Computed values

Crystal & Case & Theory & Remark & Free-surface segregation energy from a substitutional site in bulk CoAl (negative if bound) (antisite atom on the SiC fracture surface) [eV] \\
\hline
Al substituting for Co at the coincidence interface of CoAl(110) with Si-terminated 3C-SiC(111) & one antisite atom per 0.90 nm², matched at 8:11 surface cells, rotated by 12.4°, SiC strained by 3.1% and -3.3% & r2SCAN & not checked against measurements; an idealized interface, with no sites tried inside the SiC; the host has moments that may be an artifact; may not be fully relaxed; the interface was relaxed in a higher electronic state; includes a transfer of charge that parted faces wouldn't have & -2.16 \\